First-principles data

When OH-for-S substitution in a free-standing octahedral (1T) PtS₂ monolayer is calculated with HSE06 (remark: such sites, shapes and spins missed their lab check), the total spin moment, charge state +1 is 0.0 μB, the total spin moment, charge state 0 is 1 μB and the total spin moment, charge state -1 is 0.0 μB.
We ran r2SCAN-D4//ωB97X-D3(BJ) on the gas-phase dissociative ionization e⁻ + ZnMe(O2CH) → ZnMe + O2CH⁺ (rearranged) + 2 e⁻ (remark: not checked against measurements) and found that its thermochemical threshold at 0 K is 12.12 eV.
When a Zn atom (bonded to 4 O at 1.91 to 2.14 Å) in am-InGaZnO₄ (defect-free, quenched sample 1) is calculated with HSE06 on r2SCAN geometries (remark: such values missed their lab check; a learned potential made the glass), the ⁶⁷Zn NQCC (C_Q) is 25.7 MHz.
We ran transition-state theory on r2SCAN-D4//PBE0-D3(BJ) on the gas-phase reaction CrCp2 + H2O → CrCp(OH) + CpH (remark: not checked against measurements; the saddle lies below the separated products; a ground state's spin is unsure; the products need a change of spin; the barrier from the reactants' complex may be much higher) and found that its log10 of the reaction frequency per molecule (s⁻¹) in 100 Pa of co-reactant at 200 °C is -9.5, its log10 of the reaction frequency per molecule (s⁻¹) in 100 Pa of co-reactant at 300 °C is -7.4 and its log10 of the reaction frequency per molecule (s⁻¹) in 100 Pa of co-reactant at 400 °C is -5.9.